* Ta4N3 (space group I4/mmm), Nb substitutional on Ta, vacancy-ordered rock-salt structure, the lowest of the inequivalent sites: optB86b-vdW on r²SCAN geometries (remark: not checked against measurements) Nb impurity formation energy, referenced to bulk Nb and bulk Ta -0.23 eV
* HfSiO4 (space group I4_1/amd), Co substitutional on Hf, charge -3, spin 1, about C2v symmetry, nucleus: Co with 6 O at 2.15 to 2.28 Å, part of the defect and with the most spin: HSE06 (remark: not checked against measurements) ⁵⁹Co nuclear quadrupole coupling constant -42.8 MHz, asymmetry parameter η 0.43
* gas-phase dissociative ionization e⁻ + Pt(CO)2(PMe3) → Pt(CO)(PMe3) + CO⁺ + 2 e⁻: r²SCAN-D4//ωB97X-D3(BJ) (remark: not checked against measurements) thermochemical onset at 0 K 15.10 eV
* A-La2O3, Ti substitutional on La, net spin 1 μB at charge +2 and 0 μB at charge +1: DD-r²SCAN (remark: such values missed their lab check) vertical emission energy for radiative electron capture at charge state +2 3.74 eV, vertical electron photoionization energy of the defect in charge state +1 5.98 eV
* Ge(110) with a single hydrogen atom chemisorbed on each first-layer germanium atom, etch step (*Ge)(*GeH)2Ge• + SF4(g) → (*Ge)(*GeH)2GeF + SF3(g) (the dangling bond taking F from SF4), 1.36 nm² cell: r²SCAN+rVV10 (remark: a structure isn't fully relaxed) zero-point correction ΔE_ZPE to the energy of reaction from isolated reactants to isolated products -0.06 eV
* the reaction Rh(EtCp)(cod)* → Rh(cyclo[CCH2CH2CHCHCH2CH2CH])(EtCp)* + H* on Rh(211), cod: 1,5-cyclooctadiene: r²SCAN+rVV10//rev-vdW-DF2 (remark: the same calculation in rev-vdW-DF2 missed its lab check; an adsorbate's ring lies on the surface, and has nearly left its metal; the slab's lower magnetic state isn't used) E_a from the adsorbed reactant 0.46 eV
* polar o-phase (Pca21) Hf0.5Zr0.5O2 (010) film with 4 layers of metal ions and vacuum on both sides, polar axis c, Hf and Zr in alternate planes, with 2 × (O replaced by 2 F) on each face per 27 Å² cell: r²SCAN+rVV10 (remark: not checked against measurements; it may have no barrier to the lower form; only metastable) E − E_min (E_min: lowest energy found for this film) 147 meV per cation
* ZnSe, Pt substitutional on Zn: HSE06 (remark: spin-orbit coupling matters here, and is left out; less sure for a partly filled d or f shell; the host's gap may be too narrow) (0/+) level relative to the valence band maximum 0.53 eV, (0/+) level's depth below the conduction band minimum 1.89 eV, (-/0) level relative to the valence band maximum 1.63 eV, (-/0) level's depth below the conduction band minimum 0.80 eV
* bare monoclinic HfO2(-111), surface Hf atom (bonded to 6 O, and to N of the adsorbate; 1.4 Å below the adsorbate-free surface's top heavy atom) beside intact adsorbed trisilylamine, coverage 0.76 per nm²: HSE06 ΔSCF on r²SCAN+rVV10 geometries (remark: its lab check passed, but had no case like this; at best metastable, as a reacted form is lower; less sure for a transition metal in a compound) binding energy offset of the hafnium 4f7/2 photoemission peak from the substrate's own peak 0.02 eV
* clean (110) surface of GaAs, Ga atom (bonded to 3 C, and to As of the surface) of intact adsorbed GaMe3, coverage 0.74 per nm²: r²SCAN ΔSCF on r²SCAN+rVV10 geometries (remark: not checked against measurements; at best metastable, as a reacted form is lower) Ga 2p3/2 XPS chemical shift vs. Ga bonded to 3 C in gas-phase TMGa -2.14 eV, initial-state part of the Ga 2p3/2 shift relative to Ga bonded to 3 C in gaseous GaMe3 0.00 eV, final-state (screening) contribution to the Ga 2p3/2 core-level shift relative to Ga bonded to 3 C in gaseous GaMe3 -2.14 eV
* amorphous In-Zn-O with In:Zn = 1:2, O atom (bonded to 1 In and 3 Zn; 2.96 Å from the defect) at an O vacancy with one H 2.6 Å away (charge -1; as H on metal; the missing O was bonded to 2 In and 1 Zn; the metals nearest to the vacant site are Zn at 1.7 Å, In at 1.7 Å, In at 1.9 Å, In at 3.2 Å and Zn at 3.7 Å): LAK on r²SCAN geometries (remark: such values missed their lab check; a learned potential made the glass; metals trap two of the electrons, and in HSE06 such forms are almost never as stable as charge +1) ¹⁷O quadrupolar coupling constant C_Q -2.58 MHz
* β-Ga2O3 (space group C2/m), S on O's site next to Zn on Ga's site, charge +1, on the O site with 3 Ga at 1.84 to 1.94 Å and the Ga site with 6 O at 1.94 to 2.07 Å: r²SCAN net atomic charge from Bader analysis for one O atom 2.2 Å from the center of the defect -1.30 e, net atomic charge from Bader analysis for one O atom 2.3 Å from the center of the defect -1.29 e, net atomic charge from Bader analysis for one O atom 2.4 Å from the center of the defect -1.28 e, net atomic charge from Bader analysis for one O atom 2.5 Å from the center of the defect -1.28 e, net atomic charge from Bader analysis for one Ga atom 2.6 Å from the center of the defect 1.92 e, net atomic charge from Bader analysis for one Ga atom 2.8 Å from the center of the defect 1.91 e
* substitutional V on the Ru site in amorphous Ru46W28N26, mean over sites: RPBE on r²SCAN geometries (remark: not checked against measurements; a learned potential made the glass; only 2 sites gave a value) formation energy of the substitutional atom, bulk V and Ru references -1.29 eV
* an O dangling bond (backed by one Ge) with added H near the interface of GeO2 on Ge(111), 5.3 Å into the amorphous GeO2 from interface 2: HSE06 (remark: one site in one model; a lower structure may be missing; not checked against measurements) E_B for H relative to H_i 4.7 Å into a-GeO2 (E_F at Ge VBM, E_B > 0 bound) 2.20 eV, H binding energy (positive if bound) relative to interstitial H 4.7 Å into amorphous GeO2, Fermi level at mid-gap of Ge 2.20 eV, E_b (>0 bound) vs. interstitial H at 4.7 Å in a-GeO2, E_F = E_CBM(Ge) 2.20 eV
* single silver adatom supported on monolayer HfS2 in the 1T phase: transition-state theory on r²SCAN+rVV10 (remark: this method missed its lab check on barriers; may depend on the cell and k-mesh) rate constant k_hop(25 °C) per path, easiest direction 2.9e+09 s⁻¹, rate constant k_hop(100 °C) per path, easiest direction 1e+10 s⁻¹, rate constant k_hop(250 °C) per path, easiest direction 4.2e+10 s⁻¹
* amorphous In-Ga-O with In:Ga = 2:1, In atom (with a share of the trapped electrons; neighbours O at 2.12, 2.16, 2.24 and 2.29 Å; nearest metal In at 3.07 Å; 1.69 Å from the defect) at an O vacancy (charge 0; the missing O was bonded to 4 In; nearest metals In at 1.7 Å, In at 1.9 Å, In at 2.3 Å, In at 2.4 Å and Ga at 3.5 Å): HSE06 on r²SCAN geometries (remark: such values missed their lab check, which had only other elements; a learned potential made the glass; it may ionize in a larger cell) QCC C_Q for In-115 183 MHz, electric field gradient asymmetry parameter 0.70
* ScAl3 (space group Pm-3m), L12 structure, in compression along [100], other stresses relaxed: r²SCAN change in volume when compressed to 11% strain -4.9 %, change in volume when compressed to 11.4% strain -5.0 %, change in volume when compressed to 12% strain -4.7 %, change in volume when compressed to 14% strain -2.3 %
* isolated Ta(ads) at step B (triangular microfacet) of Re(0001): transition-state theory on RPBE with r²SCAN+rVV10's prefactor (remark: the same calculation in r2SCAN+rVV10 missed its lab check on barriers) jump rate per path over the step edge to the lower terrace at 25 °C 1.5e-13 s⁻¹, jump rate per path over the step edge to the lower terrace at 100 °C 1.7e-08 s⁻¹, jump rate per path over the step edge to the lower terrace at 250 °C 0.010 s⁻¹, jump rate per path over the step edge to the lower terrace at 400 °C 16 s⁻¹
* amorphous Ga-Zn-O with Ga:Zn = 2:1, O atom (bonded to 3 Ga at 1.84 to 1.93 Å) (the higher in coupling of 2 such), defect-free, quenched sample 5: HSE06 on r²SCAN geometries (remark: such values missed their lab check; a learned potential made the glass) ¹⁷O quadrupolar coupling constant C_Q 6.00 MHz
* reaction CH3OH* → CH2OH* + H* on Ru(0001) precovered with 1.3 DMBD per nm², 1.59 nm² cell, dmbd: 2,3-dimethylbutadiene: rev-vdW-DF2 (remark: not checked against measurements) reaction energy relative to isolated adsorbed species, without coadsorbate interactions -0.22 eV
* 2H-MoTe2 (P63/mmc) with V on 12.5% of the Mo sites (1.6×10²¹ cm⁻³), bulk layered crystal, periodic array of neutral dopants, at the undoped r2SCAN+rVV10 lattice, no spin-orbit coupling: LAK on r²SCAN+rVV10 geometries (remark: not checked against measurements; its carriers are neither clearly free nor bound; the valence band edge is ill-defined) centroid of the majority-spin V d resonance in the valence band relative to E_VBM -0.50 eV, bottom of the majority-spin V d level in the valence band (above the valence band edge) -1.04 eV, majority-spin V d level top in the VB, measured from the VBM -0.06 eV, majority-spin V d-level occupancy in the VB 100 %, share on V of the majority-spin V d level in the valence band 33 %
* gaseous Sb(NCO)3, name: tris(isocyanato)antimony: B2GP-PLYP-D3(BJ)//ωB97X-D3(BJ) (remark: not checked against measurements) vertical ionization energy 10.72 eV, AIE 9.99 eV, vertical electron affinity EA_v 0.45 eV, EA_adiab 1.88 eV, vertical photodetachment energy of the anion 3.72 eV
* AlN(0001) with three of every four top Al atoms bonded to OH and the fourth to H2O, recoil ejection of Al(OH) from the surface, kick along the outward normal to the group Al(OH) as a whole, which has 3 Al-N bonds to the surface and whose Al lies 2.28 Å below the highest atom, 1.00 nm² cell at 0 K: RPBE on r²SCAN geometries (remark: not checked against measurements) unrelaxed removal energy of neutral Al(OH) (all atoms fixed) 8.23 eV
* reaction Ir(MeCp)(cod)* → Ir(cod)* + (MeCp)* on Ir(211) precovered with 1.1 (MeCp) per nm², 1.82 nm² cell, cod: 1,5-cyclooctadiene: optB88-vdW//rev-vdW-DF2 (remark: the same calculation in rev-vdW-DF2 missed its lab check on clean surfaces' barriers; it binds differently on the clean surface) change in transition-state energy from the clean surface, with both energies relative to the gas 0.48 eV